r2SCAN + SOC predicts that MnFe4IrSi2 (P-4m2) has a magneto-crystalline anisotropy energy density K<sub>MCA</sub> of 2.66 MJ/m³, a magnetic anisotropy ΔE of 0.31 meV per magnetic atom, an anisotropy field of 4.5 T, a magnetic hardness parameter κ of 1.22, a theoretical maximum energy product of 445 kJ/m³ and a net spin magnetization of 1.50 T.

r2SCAN+rVV10 predicts that Cs<sub>3</sub>DyEr<sub>2</sub>Te<sub>6</sub> (C2/m) (remark: 4f levels left out) has a calculated band gap of 1.52 eV.